Simulation summary

[r²SCAN] CaCr4C4 (I4/m): mass density = 5.06 g/cm^3, formation energy with respect to competing phases = 11 meV per atom, cohesive energy = 5.24 eV atom⁻¹, N(EF) = 0.36 per eV per atom
[r²SCAN] Nd₃ScO₆ (R-3, #148): mass density = 6.06 g/cm^3, formation energy with respect to competing phases = 19 meV per atom
[r2SCAN+rVV10] ZnAlSbTe (R3m, #160): mass density = 4.94 g/cm^3, formation energy with respect to competing phases = 9 meV per atom, cohesive energy = 3.04 eV atom⁻¹
[PBEsol] K₃ScV₂O₈ (P-3m1, #164): mass density = 3.08 g/cm^3
[r²SCAN] NbPd₇ (C2/m, #12): mass density = 11.51 g/cm^3, formation energy with respect to competing phases = 59 meV per atom, cohesive energy = 4.65 eV atom⁻¹, N(EF) = 0.58 per eV per atom
[r²SCAN] Li₅AlO₄ (Pmmn, #59): mass density = 2.27 g/cm^3, formation energy with respect to competing phases = 6 meV per atom, cohesive energy = 4.67 eV atom⁻¹; vs measured: Li5AlO4 (phase not stated): density 2.22 g/cm³
[r2SCAN+rVV10] SrHF₃ (Pnma, #62): mass density = 4.18 g/cm^3, formation energy with respect to competing phases = -18 meV per atom, cohesive energy = 4.68 eV atom⁻¹; vs measured: SrHF3 (phase not stated): density 3.999 g/cm³
[r²SCAN] ZrCuSn (Pnma, #62): mass density = 8.12 g/cm^3, formation energy with respect to competing phases = -28 meV per atom, cohesive energy = 4.71 eV atom⁻¹, N(EF) = 0.38 per eV per atom
[r²SCAN] LaRh₃Sb₂ (C2/m, #12): mass density = 9.52 g/cm^3, formation energy with respect to competing phases = -28 meV per atom, cohesive energy = 5.05 eV atom⁻¹, N(EF) = 0.31 per eV per atom
[r²SCAN] Ba₄Mo₃O₁₀ (I4/mmm, #139): mass density = 6.80 g/cm^3, formation energy with respect to competing phases = 1 meV per atom, cohesive energy = 5.80 eV atom⁻¹, N(EF) = 0.29 per eV per atom
[rev-vdW-DF2] Hf₃Te₂ (I4/mmm, #139): mass density = 10.71 g/cm^3, formation energy with respect to competing phases = -14 meV per atom, N(EF) = 0.48 per eV per atom
[r²SCAN] CuBS2 (I-42d): mass density = 4.09 g/cm^3, formation energy with respect to competing phases = -15 meV per atom, cohesive energy = 4.43 eV atom⁻¹